Computed values

* hexagonal LaZn<sub>2</sub> (P6/mmm): r2SCAN shear modulus 17.7 GPa, Young's modulus 47.6 GPa, Poisson ratio 0.35, density 6.53 g/cm³, hydrostatic bulk modulus 45.7 GPa, universal anisotropy index 3.1
* Ag2PdPt3S8 (P2/m): r2SCAN shear modulus 28.8 GPa, Young's modulus 78.0 GPa, Poisson ratio 0.35, density 7.11 g/cm³, hydrostatic bulk modulus 88.0 GPa, universal anisotropy index 0.60
* Nb6FeIr (Pm-3): r2SCAN shear modulus 90.0 GPa, Young's modulus 235 GPa, Poisson ratio 0.31, density 9.92 g/cm³, hydrostatic bulk modulus 204 GPa, universal anisotropy index 0.65
* rhombohedral Mg<sub>3</sub>Cu<sub>7</sub>Zn<sub>2</sub> (R-3m): r2SCAN shear modulus 33.5 GPa, Young's modulus 90.7 GPa, Poisson ratio 0.36, density 6.34 g/cm³, hydrostatic bulk modulus 105 GPa, universal anisotropy index 0.33